Calculated properties

Formula & Case & Method & Remark & Result \\
\hline
methylated amorphous SiO$_2$ as a model for SiOCH, with 2.8 Si–CH$_3$ nm⁻² and 1.4 OH nm⁻² & reaction OH* + MeSO3H → O3SMe* + H2O (MeSO3H = methanesulfonic acid), A = 1.45 nm², P = 10 Pa & transition-state theory on optB88-vdW//r²SCAN+rVV10 & not checked against measurements; one patch of a glass that a learned potential made; the slab may have a lower form & Arrhenius activation energy of desorption of the gaseous product (250 °C) 0.33 eV; log10 of the rate constant of desorption of the gaseous product in s⁻¹ (250 °C) 11.1 \\
OH/NH-covered β-Si$_3$N$_4$(0001), with 6.0 OH nm⁻² and 6.0 NH nm⁻² & reaction O-H* + Hf(MeCp)2Me(OMe) → O-Hf(MeCp)2(OMe)* + CH4 (Hf(MeCp)2Me(OMe) = methoxo(methyl)bis(methylcyclopentadienyl)hafnium), A = 1.50 nm², P = 10 Pa & transition-state theory on HSE06-D3(BJ)//r²SCAN+rVV10 & not checked against measurements; the slab has a lower form; with estimated vibrations & Arrhenius activation energy of desorption of the gaseous product (250 °C) 0.15 eV; log10 of the rate constant of desorption of the gaseous product in s⁻¹ (250 °C) 11.1 \\
amorphous HfO$_2$ film surface with an areal OH density of 6.7/nm² & reaction O-H* + HfI4 → O-HfI3* + HI at a full inhibitor layer of bis(dimethylamino)dimethylsilane (bound by SiMe2(NMe2)2 + H* → SiC4H12N* + C2H7N; 1.7 per nm²), less one molecule per cell,, A = 1.19 nm², P = 10 Pa & transition-state theory on r²SCAN+rVV10 & not checked against measurements; one patch of a glass that a learned potential made; other bonds change too; with estimated vibrations & Arrhenius activation energy of desorption of the gaseous product (250 °C) 0.55 eV; log10 of the prefactor of desorption of the gaseous product in s⁻¹ (250 °C) 15.5; log10 of the rate constant of desorption of the gaseous product in s⁻¹ (250 °C) 10.2 \\